r2SCAN gives Ba2OsH6 (space group Fm-3m) a lowest optical phonon at the zone centre (negative if imaginary) of 100.2 cm⁻¹.

LDA gives trigonal IrRh (space group P-3m1) a volume of 13.6 Å³ per atom.

LDA gives cubic In3Ca (space group Pm-3m) a volume of 23.9 Å³ per atom.

r²SCAN+D3(BJ) gives β-selenium(IV) oxide (-1.6% equibiaxial strain in (001)) a lattice constant a of 5.008 Å, a lattice constant b of 4.428 Å, a lattice constant c of 7.544 Å, a density of 4.406 g/cm³, a mean distance to the nearest neighbour of 1.684 Å and a shortest distance from O to its first shell of neighbours of 1.625 Å. In experiments on unstrained SeO2 (selenolite, tetragonal, P42/mbc), the density is 4.161 g/cm³ (299 K, X-ray diffraction).

r2SCAN gives hexagonal IrRu (space group P-6m2) a resistivity from phonons at 300 K (in the basal plane) of 8.923 μΩ cm, a resistivity from phonons at 300 K (along c) of 8.282 μΩ cm, an electron-phonon coupling constant λ of 0.473 and an electrons' mean free path at 300 K of 6.520 nm.

r²SCAN+SOC gives orthorhombic Au2MoTa (space group Cmmm) (cell parameters taken from TaMoIr2) a density of states within about 0.2 eV of the Fermi level of 0.852 states/eV per atom and a mean Fermi velocity of 3.741 10⁵ m/s.

DD-r²SCANH+SOC gives orthorhombic AuLaSrS3 (space group Cmcm) (cell parameters taken from SrYAuS3) a calculated smallest direct gap of 2.759 eV.

PBEsol predicts that hexagonal ordered Cs2RbP0.5As0.5 (space group P-6m2) has a calculated band gap of 0.00 eV.

r²SCAN+rVV10 gives Cd2PbS2Te (space group I-4m2) (on the lattice of Cd2HgS2Te) a calculated band gap of 1.03 eV.

PBEsol gives tetragonal Al2Ru (space group I4/mmm) ([110] axis strained uniaxially by -0.75%) a volume of 13.6 Å³ per atom.

N12 predicts that monoclinic InTiAg2O4 (space group C2/m) (remark: not the ground state; doubtful: it includes the strain energy of another functional's geometry) has a formation energy of -1.39 eV per atom.

SG4 gives tetragonal SrBa2SiO5 (space group I4/mcm) (remark: doubtful) a hole mass (harmonic mean over directions) of 1.147 m_e.